First-principles data

Q: What does GGA-PBEsol give for Mo at the Σ11 STGB (boundary plane (113), tilt axis [1-10]) in fcc Cu (solute in place of Cu, solute density per area 1.18 nm⁻²) (remark: the functionals differ on the solute's moment)?
A: The magnetic moment of the Mo solute is 0.00 μB.